Relaxed structures from a DFT study of amorphous Ir60Ta15N25; melt-quenched

They can include metastable forms, forms that only their symmetry keeps from distorting, and reference structures, such as a clean host or a free molecule. Many lattices were held, and may come from another functional. Learned potentials proposed many of the starting structures, and made any amorphous part.

A cell of the glass (84 Ir, 35 N and 21 Ta atoms), relaxed in PBEsol with its volume free:
140
Lattice="12.5264 0 0 0 12.5264 0 0 0 12.5264" pbc="T T T"
Ir 11.111 4.193 0.02
Ir 1.036 5.461 0.259
Ir 3.882 5.955 0.536
N 0.086 12.484 0.566
Ir 12.465 9.133 0.696
N 12.046 2.648 0.843
Ta 11.1 6.63 0.909
Ta 1.212 1.572 0.989
Ir 6.923 9.254 1.023
Ir 5.401 3.806 1.061
Ir 8.443 7.154 1.075
Ir 3.701 12.3 1.121
Ir 10.156 2.073 1.215
Ir 9.749 9.569 1.199
Ir 2.042 7.583 1.3
Ir 4.484 8.425 1.273
Ir 6.359 11.98 1.283
Ir 9.16 12.264 1.486
Ir 1.266 11.399 1.573
Ir 2.646 3.869 1.722
Ir 7.553 1.988 1.9
Ir 7.88 4.645 1.88
N 1.021 4.899 2.206
Ir 4.932 1.618 2.306
Ta 5.873 6.348 2.273
Ta 11.962 3.529 2.675
N 1.461 2.56 2.925
N 11.508 6.328 2.934
Ir 11.137 8.351 3.035
Ir 1.143 9.261 3.095
Ir 7.961 10.553 3.073
Ir 2.474 0.698 3.234
Ir 9.566 6.024 3.225
Ir 5.556 9.695 3.239
Ir 3.28 10.684 3.248
Ir 10.561 10.91 3.329
Ir 9.349 3.138 3.511
Ir 4.525 4.008 3.506
N 4.317 6.03 3.519
Ta 0.896 6.458 3.535
Ir 7.533 7.84 3.538
Ir 11.181 0.991 3.563
Ir 3.336 7.816 3.639
Ir 6.011 12.296 3.838
Ir 8.651 0.493 3.946
Ir 0.463 11.808 4.055
Ir 7.23 5.024 4.357
Ir 6.862 2.3 4.518
Ta 2.129 3.223 4.784
Ir 4.329 1.721 4.866
N 1.705 5.208 4.905
Ir 9.481 9.064 4.956
Ir 5.34 6.72 5.099
Ir 12.058 9.653 5.122
Ir 11.444 2.821 5.25
Ir 2.125 9.109 5.49
N 6.285 3.828 5.63
Ir 9.739 4.741 5.589
Ir 6.437 9.055 5.566
Ir 7.658 11.242 5.572
Ta 4.141 11.601 5.579
Ir 1.794 0.688 5.734
Ir 12.325 5.175 5.673
Ir 8.274 6.954 5.91
Ir 2.799 6.491 6.033
Ir 10.149 11.386 6.028
Ir 4.39 4.319 6.086
Ir 11.916 0.603 6.338
Ta 9.083 1.904 6.252
Ir 6.185 0.669 6.501
Ir 0.418 7.615 6.571
N 3.347 10.036 6.627
N 8.606 3.761 6.96
Ir 0.64 3.026 7.091
Ir 10.611 6.589 7.091
Ir 4.464 8.364 7.079
N 3.008 0.107 7.152
Ir 6.898 4.735 7.28
Ir 10.861 9.174 7.255
Ir 3.361 2.071 7.374
Ir 8.301 9.502 7.454
Ir 5.933 10.782 7.516
N 5.284 1.791 7.671
Ir 2.556 4.485 7.925
Ta 6.802 7.358 7.925
Ir 8.253 12.159 7.908
N 9.144 1.347 8.153
N 11.977 0.291 8.271
Ir 0.281 5.516 8.291
Ir 4.563 5.987 8.329
Ta 3.234 11.07 8.483
Ta 9.199 4.904 8.574
Ta 2.21 7.518 8.642
Ir 5.195 3.406 8.718
N 11.958 9.814 8.793
Ta 10.762 11.418 8.814
N 0.942 2.277 8.897
N 2.17 9.49 8.889
N 4.239 7.874 9.013
N 10.245 3.321 9.145
Ir 9.423 7.574 9.18
Ir 12.094 7.879 9.193
N 7.76 8.573 9.233
N 5.058 10.898 9.304
Ta 11.995 3.488 9.84
Ir 6.686 5.428 9.764
N 1.982 11.869 9.809
N 9.107 12.054 9.859
Ir 2.567 2.843 10.008
Ta 0.524 0.701 10.076
Ta 9.657 1.566 10.179
Ta 0.921 10.207 10.271
N 8.406 4.593 10.438
Ir 2.253 5.435 10.372
N 5.527 2.726 10.471
N 11.897 11.59 10.568
N 11.581 1.861 10.836
Ir 11.989 5.911 10.803
Ta 4.649 7.123 10.845
N 7.97 1.966 11.02
Ir 4.536 4.323 11.139
Ir 7.179 7.92 11.061
Ta 5.282 10.529 11.177
Ir 1.312 7.668 11.321
Ir 9.295 6.081 11.417
Ir 10.686 8.273 11.402
N 1.858 1.75 11.547
N 7.14 9.781 11.634
N 9.8 9.976 11.723
Ta 8.4 11.434 11.67
N 6.395 12.207 11.684
N 4.211 8.864 11.814
Ta 6.295 1.648 12.005
Ir 8.505 3.564 12.126
N 3.632 11.298 12.077
N 9.937 0.526 12.327
Ir 3.606 2.186 12.442
Ir 6.663 5.685 12.357
Ir 2.423 9.785 12.377
Ir 11.18 11.399 12.412

A cell of the glass (84 Ir, 35 N and 21 Ta atoms), relaxed in PBEsol with its volume free:
140
Lattice="12.4951 0 0 0 12.4951 0 0 0 12.4951" pbc="T T T"
Ir 12.371 2.135 0.078
Ta 9.434 2.645 0.145
Ir 0.518 9.375 0.082
N 10.726 0.914 0.256
Ir 10.403 8.92 0.344
N 10.006 10.904 0.345
N 7.567 12.325 0.329
Ir 4.27 1.668 0.407
Ir 4.22 7.122 0.398
N 7.515 9.274 0.433
Ir 6.624 6.316 0.78
Ir 6.568 2.931 0.931
Ir 11.056 4.778 1.033
Ir 1.776 6.375 1.015
Ta 11.736 11.736 1.047
Ir 4.497 4.555 1.077
N 4.655 8.7 1.377
Ir 2.779 9.11 1.453
Ta 8.211 10.798 1.482
Ta 1.788 3.698 1.659
N 4.404 0.354 1.824
Ir 8.473 4.571 1.793
Ir 8.121 1.05 1.924
Ir 8.233 8.096 1.917
Ir 12.116 7.727 1.985
Ir 10.717 1.551 2.198
Ir 2.728 11.761 2.17
Ir 0.837 1.098 2.335
N 6.501 7.254 2.607
N 6.492 10.851 2.64
N 3.592 3.809 2.656
Ir 0.775 10.13 2.763
Ir 3.281 1.769 2.924
Ir 0.342 5.416 2.935
N 11.345 10.773 2.898
Ir 6.235 5.158 3.119
Ir 10.012 6.402 3.072
Ta 5.556 9.124 3.16
Ir 10.235 9.135 3.175
Ir 1.821 7.644 3.398
Ir 6.831 2.594 3.502
Ir 10.84 3.847 3.457
Ir 9.795 11.975 3.548
Ta 5.339 12.314 3.58
N 5.06 1.867 4.04
Ir 3.107 9.931 4.01
Ir 0.982 3.023 4.082
Ir 7.924 10.144 4.144
Ir 9.25 1.935 4.286
Ir 8.491 4.584 4.343
Ir 1.454 12.054 4.467
Ta 4.501 3.734 4.639
Ta 7.696 7.208 4.561
Ir 11.765 1.117 4.655
N 4.87 10.705 4.738
Ir 7.569 0.125 4.829
Ta 11.969 7.605 4.796
Ir 2.266 5.749 4.927
N 5.841 8.114 4.926
Ta 11.762 10.772 5.042
N 2.495 3.764 5.124
Ir 5.312 6.202 5.322
Ir 12.258 4.875 5.429
Ir 9.512 8.818 5.62
Ir 9.98 6.235 5.779
Ir 1.668 8.791 5.802
N 6.004 3.408 6.102
Ir 10.12 3.527 6.14
N 12.168 9.132 6.184
Ta 4.725 9.326 6.28
Ir 5.09 12.089 6.304
Ir 7.676 2.276 6.53
Ir 7.182 4.968 6.567
Ir 10.064 0.94 6.723
Ir 2.563 11.09 6.709
N 10.858 11.486 6.712
Ir 12.44 2.509 6.838
Ir 3.483 7.012 6.783
Ir 7.441 9.837 6.768
Ir 2.021 4.091 7.037
Ir 0.186 12.427 6.962
Ir 0.971 6.609 7.084
N 4.242 1.024 7.299
Ir 4.703 4.58 7.317
Ir 7.747 12.189 7.302
Ir 8.408 7.387 7.429
Ir 11.183 7.937 7.561
N 6.126 8.759 7.717
Ir 2.477 1.533 7.795
Ir 11.857 4.819 7.935
Ir 9.324 5.044 8.102
Ir 5.912 6.79 8.122
N 3.739 10.091 8.089
N 1.746 12.216 8.137
Ir 5.904 1.296 8.248
Ta 2.138 8.756 8.446
Ta 10.072 11.377 8.586
N 10.797 9.425 8.874
Ir 11.427 1.281 9.005
Ir 8.558 1.505 9.035
N 5.222 3.022 9.147
Ta 6.946 4.142 9.156
Ir 3.573 6.267 9.179
N 0.873 10.066 9.16
N 8.888 3.477 9.314
Ir 3.268 3.572 9.283
Ta 5.026 9.18 9.333
Ir 0.765 3.292 9.462
Ir 0.948 6.082 9.7
Ir 10.743 6.443 9.764
Ir 8.051 6.643 9.911
Ir 7.169 11.587 9.891
Ta 0.689 11.797 9.927
N 5.538 0.243 9.98
N 3.423 8.168 9.962
Ir 12.36 8.545 9.988
Ir 10.701 3.773 10.14
N 8.862 10.585 10.132
N 11.094 12.118 10.201
Ta 3.771 1.03 10.306
Ta 9.552 8.756 10.353
N 11.946 2.289 10.614
N 6.271 10.024 10.592
N 2.541 12.097 10.689
Ir 5.617 6.095 10.77
N 8.654 1.587 11.071
Ir 5.222 3.444 11.204
Ir 3.039 5.25 11.45
Ir 2.124 7.809 11.364
Ir 6.837 8.337 11.412
Ta 9.393 12.167 11.374
Ta 6.731 1.101 11.517
Ir 2.267 2.772 11.671
Ir 7.616 4.558 11.662
N 9.706 4.489 11.753
Ir 0.447 4.589 11.804
Ir 12.028 6.952 11.988
N 0.476 11.274 12.029
Ir 1.808 0.329 12.428
Ta 9.318 6.461 12.489

A cell of the glass (84 Ir, 35 N and 21 Ta atoms), relaxed in PBEsol with its volume free:
140
Lattice="12.4933 0 0 0 12.4933 0 0 0 12.4933" pbc="T T T"
Ir 3.126 0.408 0.13
Ta 6.237 0.779 0.123
Ir 11.319 11.621 0.112
Ir 1.904 5.315 0.16
Ir 4.651 5.438 0.244
Ir 11.462 9.001 0.173
Ta 5.04 7.997 0.336
Ir 12.04 6.519 0.444
Ir 8.697 11.639 0.385
Ir 4.571 2.683 0.501
N 8.986 6.222 0.544
Ir 1.53 8.246 0.544
N 1.191 1.049 0.569
N 8.766 3.429 0.593
Ir 12.242 3.963 0.553
Ir 6.857 3.877 0.724
N 6.1 9.304 1.443
Ir 4.592 10.658 1.362
N 10.078 1.515 1.549
N 7.143 12.26 1.536
N 8.58 9.171 1.674
Ir 0.434 10.401 1.866
Ir 3.111 6.426 2.1
Ir 10.177 10.355 2.094
Ta 8.846 7.295 2.215
Ir 6.289 5.825 2.312
Ta 2.03 1.59 2.352
N 3.954 2.518 2.411
N 12.008 4.024 2.403
Ta 7.249 10.546 2.545
Ta 8.931 2.95 2.556
Ir 3.076 8.908 2.579
Ir 2.566 11.588 2.585
Ir 0.832 5.392 2.764
Ta 0.057 7.869 2.863
Ta 11.044 0.618 2.981
Ta 5.785 3.146 3.033
N 10.663 7.229 2.957
N 0.213 1.567 3.205
N 11.689 11.213 3.187
Ir 5.543 8.255 3.251
N 7.451 1.983 3.466
Ir 3.046 4.018 3.493
N 9.2 4.713 3.457
N 7.325 7.131 3.559
N 10.3 2.249 4.111
N 6.168 4.837 4.14
N 8.54 9.916 4.086
Ir 4.451 10.564 4.093
Ir 3.877 0.667 4.21
Ir 10.231 8.743 4.172
Ta 12.029 3.196 4.268
Ir 4.522 6.022 4.333
N 6.331 11.329 4.294
N 2.532 2.247 4.407
Ir 2.101 7.244 4.424
Ir 1.665 9.954 4.41
N 5.224 2.081 4.752
Ta 8.056 5.397 4.758
Ta 6.724 0.745 4.927
Ir 9.335 0.93 5.137
Ir 11.763 10.784 5.072
Ta 7.53 8.467 5.168
Ir 12.433 5.704 5.316
Ir 12.467 8.301 5.628
Ir 2.34 4.977 5.834
Ir 4.589 8.333 5.759
Ir 9.051 10.769 5.756
N 8.774 7.002 5.853
Ir 1.322 2.306 6.018
Ta 3.921 2.909 6.033
N 11.491 4.13 6.095
Ir 6.168 10.593 6.195
Ir 3.802 11.87 6.338
Ir 1.076 12.154 6.4
N 8.454 4.497 6.54
Ir 10.051 8.408 6.744
N 6.725 1.468 6.828
N 5.512 3.998 6.787
Ir 4.707 5.842 6.931
Ir 2.317 9.874 6.866
Ir 10.794 12.264 6.92
Ir 2.327 7.305 6.999
Ir 8.19 0.131 7.354
Ta 7.259 3.252 7.586
Ir 0.408 4.117 7.639
Ir 10.226 4.225 7.628
N 6.529 6.35 7.636
Ir 6.499 8.382 7.625
Ir 12.192 10.119 7.652
Ta 8.573 6.332 7.814
Ir 12.215 6.703 7.753
Ir 2.926 1.276 7.966
Ta 5.388 0.59 8.129
Ir 0.181 1.396 8.215
Ir 9.436 10.467 8.356
Ir 2.731 5.265 8.53
N 10.825 0.894 8.556
Ir 4.687 3.338 8.59
Ir 6.889 10.712 8.622
Ir 4.169 10.373 8.658
Ir 4.2 7.636 8.765
N 0.144 8.367 8.769
Ir 1.527 11.558 8.924
Ir 9.311 2.033 9.027
Ir 2.026 8.917 9.244
Ir 10.647 8.295 9.255
Ir 1.692 2.916 9.645
Ir 6.483 6.629 9.662
Ir 8.15 8.598 9.706
Ta 11.245 11.736 9.73
Ir 11.586 3.281 9.794
Ir 8.375 4.368 9.752
Ir 10.6 5.742 9.774
Ir 6.731 2.111 9.967
Ir 0.709 5.327 10.082
Ir 8.37 12.301 10.261
Ir 4.065 1.61 10.392
Ir 5.685 9.06 10.399
Ir 5.632 11.849 10.414
Ir 5.978 4.453 10.73
Ir 3.498 4.267 10.812
Ir 2.828 6.885 10.83
Ir 0.21 7.769 10.762
N 2.094 11.741 10.907
Ir 9.714 10.089 11.047
Ta 0.892 0.845 11.054
N 11.388 0.636 11.287
Ir 0.734 10.324 11.294
Ta 3.511 10.316 11.304
N 7.817 1.377 11.451
Ir 9.675 7.428 11.587
N 11.067 3.163 11.689
N 3.255 8.445 12.022
Ta 9.727 1.622 12.084
Ir 9.899 4.771 12.106
Ir 7.133 6.31 12.255
N 4.8 11.832 12.271
Ir 1.982 2.814 12.405
Ir 7.624 8.969 12.374
